First-principles data

At the r2SCAN level, a sheet of PbS shows an EA of 2.53 eV.
According to HSE06@PBE, a (001)-oriented surface of scheelite-type ZrGeO4 (t_film = 5.3 Å) has an EA of 3.14 eV.
In the lab, GaP (F-43m) shows an electron affinity of 4 eV (300 K). According to LDA, a (10-10)-oriented surface of wurtzite GaP (t_film = 6.7 Å) has an EA of 3.98 eV.
According to PBEsol, a (001)-oriented surface of perovskite ZrBaS3 (t_film = 10.5 Å) (remark: doubtful: a label or description may not fit the structure that was computed) has an EA of 4.81 eV.
At the PBE+D3 level, a sheet of Sn4S7Se in Cm (1 layer) (remark: doubtful) shows an EA of 5.42 eV.
At the PBE level, the (11-20) surface of GaAlN2 in P3m1 (4.8 Å film) shows an EA of 3.93 eV.
According to PBEsol+D3(BJ), a (100)-oriented surface of AlIn2Sb3 in I-4m2, tetragonal (t_film = 6.9 Å) has an EA of 4.48 eV.
At the HSE06@PBE level, a 2D slab of MoSeTe in Cm, monoclinic (thickness 1 layer) (remark: doubtful) shows an EA of 3.13 eV.